Simulation summary

According to r2SCAN+rVV10, against HSE06's band edges, interstitial H in CsSrSb (P4/nmm) has a depth of the donor charge transition level from the CBM of 1.06 eV, an acceptor level of interstitial hydrogen above the valence-band maximum of 0.92 eV and a deepest defect transition level, from the nearer of the VBM and CBM of 0.92 eV.

According to r2SCAN, against HSE06's band edges, sodium incorporated on the calcium sublattice in Li<sub>2</sub>Ca<sub>3</sub>S<sub>4</sub> (lithium calcium sulfide) (R-3m) has a depth of the donor charge transition level from the CBM of 3.78 eV, an acceptor ionization energy of the dopant of 0.33 eV and a deepest defect transition level, from the nearer of the VBM and CBM of 0.33 eV.